First-principles data

Task: estimate the RPBE//r²SCAN+rVV10 result for the reaction Sn* + CH3SH(g) → Sn(SCH3)* + H* (on O) at a top Sn atom (originally bonded to 5 O) on bare rutile SnO2(110) (1.29 nm² cell) (remark: not checked against measurements; sensitive to the slab's thickness).
Answer: reaction energy of the ligand's uptake -1.15 eV